Simulation summary

r2SCAN gives a neutral Rh-on-Ni antisite in MgRh4NiIn2 in P4/mmm (32 atoms per supercell) a mean outward shift of the defect site's first shell of neighbours of 0.045 Å and a largest shift of a host atom of 0.046 Å.